Calculated properties

At the CCSD(T) with measured sublimation enthalpies and rev-vdW-DF2's formation energy of the solid level, the reaction NiCp(NO)(g) + 2 SiH3N(CH3)2(g) → NiSi2(s) + CpH(g) + 2 CH3NCH2(g) + 7/2 H2(g) + NO(g) shows an enthalpy of reaction at 298 K of 1.94 eV.